Simulation summary

formula  method  remark  energy of the segregated solute minus that at its most stable site in bulk W [eV]
Cl diffusion along the bcc W Σ3[1-10](111) STGB  r2SCAN meta-GGA  this method missed its lab check  -2.49